Calculated properties

A (101̄1) slab of In₆IrO₁₂ in #148 (outermost layer InO₂, subsurface In, from the bulk band edges) was studied in HSE, where its CBM depth below vacuum equals 5.48 eV.